{"compound": "CH3CH2OH* dissociation to CH2CH2OH* + H* on CH2CHCH2/Mo(110) with 2.7 CH2CHCH2 species/nm²", "system": "slab area 1.12 × 10⁻¹⁴ cm² per cell", "method": "RPBE//rev-vdW-DF2", "reverse barrier height, Eb,rev, from products at infinite separation on the surface [eV]": 0.89, "ΔETS relative to the clean surface (gas-phase reference for both) [eV]": 0.40}
{"compound": "elementary step CH3* → CH2* + H* over Ir(211) in the presence of 8.2 preadsorbed CH3 species per nm²", "system": "slab area 1.09 × 10⁻¹⁴ cm² per cell", "method": "r2SCAN+rVV10//rev-vdW-DF2", "remark": "the same calculation in rev-vdW-DF2 missed its lab check on clean surfaces' barriers; the layer rearranges into a higher form than its reference, and a lower one may exist; the barrier may be too high, as the path starts above the reactants' lowest state", "reverse barrier height, Eb,rev, from products at infinite separation on the surface [eV]": 0.74}
{"compound": "reaction W(CH3)* → W* + CH3* on Si-terminated tetragonal WSi2(112) precovered with 14.5 Si per nm²", "system": "slab area 1.24 × 10⁻¹⁴ cm² per cell", "method": "optB88-vdW//rev-vdW-DF2", "remark": "the same calculation in rev-vdW-DF2 missed its lab check on clean surfaces' barriers; an adsorbed state may be short-lived; the surface itself rearranges; the search may have missed a lower arrangement of the layer", "reverse barrier height, Eb,rev, from products at infinite separation on the surface [eV]": 1.87}
{"compound": "the reaction Si2H6* → 2 SiH3* on Co/Si-terminated CoSi(100) precovered with 3.4 CH2CHCH2 per nm²", "system": "1.17 nm² cell", "method": "optB88-vdW//rev-vdW-DF2", "remark": "the same calculation in rev-vdW-DF2 missed its lab check on clean surfaces' barriers; the layer rearranges into a higher form than its reference, and a lower one may exist; only an estimate, as no saddle converged", "reverse barrier height, Eb,rev, from products at infinite separation on the surface [eV]": 0.91, "ETS relative to the gas-phase reactant [eV]": -0.55, "ΔETS relative to the clean surface (gas-phase reference for both) [eV]": 1.02}
{"compound": "SiH4(ads) → SiH3(ads) + H(ads) on Me-amd-precovered (3.1 nm⁻²) Ru(0001)", "system": "1.59 nm² cell, Me-amd: N,N'-dimethylacetamidinate", "method": "r2SCAN+rVV10//rev-vdW-DF2", "remark": "the same calculation in rev-vdW-DF2 missed its lab check on clean surfaces' barriers", "reverse barrier height, Eb,rev, from products at infinite separation on the surface [eV]": 0.74}
{"compound": "elementary step Si3H8(ads) → SiH3SiHSiH3(ads) + H(ads) on CsCl-structured RuSi(110) terminated by both Ru and Si, at CO precoverage of 6.2 nm⁻²", "system": "slab area 0.97 × 10⁻¹⁴ cm² per cell", "method": "r2SCAN+rVV10//rev-vdW-DF2", "remark": "the same calculation in rev-vdW-DF2 missed its lab check on clean surfaces' barriers; an adsorbed state may be short-lived; the barrier may be too high, as the path starts above the reactants' lowest state", "reverse barrier height, Eb,rev, from products at infinite separation on the surface [eV]": 1.10}
{"compound": "the reaction CuI* + Al* → AlI* + Cu* on Al-terminated θ-CuAl2(001) precovered with 15.7 Al per nm²", "system": "1.46 nm² cell", "method": "r2SCAN+rVV10//rev-vdW-DF2", "remark": "the same calculation in rev-vdW-DF2 missed its lab check on clean surfaces' barriers; the surface itself rearranges; an adsorbed state may be short-lived; the barrier may be too low, as DFT didn't follow the whole path; DFT didn't follow the whole path", "reverse barrier height, Eb,rev, from products at infinite separation on the surface [eV]": 0.59}
{"compound": "the reaction Si3H8* → SiH3SiH2* + SiH3* on Si-terminated PtSi(011) (axes b < a < c) precovered with 5.1 F per nm²", "system": "1.58 nm² cell", "method": "optB88-vdW//rev-vdW-DF2", "remark": "the same calculation in rev-vdW-DF2 missed its lab check on clean surfaces' barriers; the barrier may be too high, as the path starts above the reactants' lowest state; the surface itself rearranges; the layer rearranges into a higher form than its reference, and a lower one may exist", "reverse barrier height, Eb,rev, from products at infinite separation on the surface [eV]": 3.63, "ETS relative to the gas-phase reactant [eV]": 2.68}
{"compound": "Si3H8* → SiH3SiH2SiH2* + H* on the Si-terminated Mo3Si(110) surface with 3.7 N(CH3)2/nm² preadsorbed", "system": "slab area 1.35 × 10⁻¹⁴ cm² per cell", "method": "optB88-vdW//rev-vdW-DF2", "remark": "the same calculation in rev-vdW-DF2 missed its lab check on clean surfaces' barriers; the layer rearranges into a higher form than its reference, and a lower one may exist; the search may have missed a lower arrangement of the layer", "reverse barrier height, Eb,rev, from products at infinite separation on the surface [eV]": 0.50, "ETS relative to the gas-phase reactant [eV]": -1.17, "ΔETS relative to the clean surface (gas-phase reference for both) [eV]": 0.62}
{"compound": "reaction SiHCl3* → SiHCl2* + Cl* on Ni-terminated δ-Ni2Si(100) (axes b < a < c) precovered with 5.7 Cl per nm²", "system": "slab area 1.05 × 10⁻¹⁴ cm² per cell", "method": "RPBE//rev-vdW-DF2", "remark": "the layer rearranges into a higher form than its reference, and a lower one may exist; the barrier may be too high, as the path starts above the reactants' lowest state", "reverse barrier height, Eb,rev, from products at infinite separation on the surface [eV]": 1.15}
{"compound": "the reaction SiH3CH3* → SiH2CH3* + H* on Ni/Si-terminated NiSi(111) precovered with 8.6 CO per nm²", "system": "1.16 nm² cell", "method": "optB88-vdW//rev-vdW-DF2", "remark": "the same calculation in rev-vdW-DF2 missed its lab check on clean surfaces' barriers; the surface itself rearranges; the layer rearranges into a higher form than its reference, and a lower one may exist", "reverse barrier height, Eb,rev, from products at infinite separation on the surface [eV]": 1.31}
{"compound": "surface reaction Si3H8_ad → SiH3SiH2SiH2_ad + H_ad on Si-terminated MoSi2(112) (tetragonal phase) in the presence of 5.6 coadsorbed I per nm²", "system": "slab area 1.24 × 10⁻¹⁴ cm² per cell", "method": "r2SCAN+rVV10//rev-vdW-DF2", "remark": "the same calculation in rev-vdW-DF2 missed its lab check on clean surfaces' barriers; the surface itself rearranges; the layer rearranges into a higher form than its reference, and a lower one may exist; the barrier may be far too high, as the path may not begin at the reactant's lowest pose; the search may have missed a lower arrangement of the layer", "reverse barrier height, Eb,rev, from products at infinite separation on the surface [eV]": 1.25}
{"compound": "reaction Ir(CH2CHCH2)(CH2CCH2)* → Ir(CH2CHCH2)* + CH2CCH2* on Si-terminated IrSi(011) (axes b < a < c) precovered with 15.3 Si per nm²", "system": "slab area 1.57 × 10⁻¹⁴ cm² per cell", "method": "rev-vdW-DF2", "remark": "this method missed its lab check on clean surfaces' barriers; the surface itself rearranges; an adsorbed state may be short-lived; the saddle has no imaginary mode on a rigid slab; the layer is metastable; the saddle is mainly another motion than the bond's breaking", "reverse barrier height, Eb,rev, from products at infinite separation on the surface [eV]": 2.68}
{"compound": "Si2H6* → SiH3SiH2* + H* on Si-terminated C54-TiSi2(111) with preadsorbed C6H6 at 1.7 nm⁻²", "system": "slab area 1.82 × 10⁻¹⁴ cm² per cell", "method": "optB88-vdW//rev-vdW-DF2", "remark": "the same calculation in rev-vdW-DF2 missed its lab check on clean surfaces' barriers", "reverse barrier height, Eb,rev, from products at infinite separation on the surface [eV]": 0.37, "ETS relative to the gas-phase reactant [eV]": -0.60}
{"compound": "splitting of surface-bound SiH3Cl into adsorbed SiH3 and one chlorine adatom on the silicon-terminated (10-12) face of NbSi2 precovered with 5.2 iodine atoms per square nanometer", "system": "slab area 1.53 × 10⁻¹⁴ cm² per cell", "method": "r2SCAN+rVV10//rev-vdW-DF2", "remark": "the same calculation in rev-vdW-DF2 missed its lab check on clean surfaces' barriers; the layer rearranges into a higher form than its reference, and a lower one may exist; an adsorbed state may be short-lived; the saddle has no imaginary mode on a rigid slab; the surface itself rearranges", "reverse barrier height, Eb,rev, from products at infinite separation on the surface [eV]": 1.06}
{"compound": "CH3CH2I(ad) → CH2CH2I(ad) + H(ad) on Cp/Rh(111) (Cp precoverage 1.9 × 10¹⁴ cm⁻²)", "system": "slab area 1.57 × 10⁻¹⁴ cm² per cell", "method": "RPBE//rev-vdW-DF2", "remark": "an adsorbed state may be short-lived; only an estimate, as no saddle converged; further bonds break past the saddle", "reverse barrier height, Eb,rev, from products at infinite separation on the surface [eV]": 0.75}